First-principles data

| crystal | space group | case | method | combined contribution of all indium atoms to the net spin magnetisation [electrons] | combined contribution of all oxygen atoms to the net spin magnetisation [electrons] | combined contribution of all vanadium atoms to the net spin magnetisation [electrons] |
|---|---|---|---|---|---|---|
| bixbyite indium sesquioxide | Ia-3 | vanadium atom occupying an In lattice site, net charge +1, electron spin 1/2, host In site with 6 bonds to O averaging 2.19 Å, symmetry close to C2 | DD-PBE0 on HSE06 geometries | 0.02 | -0.02 | 1.00 |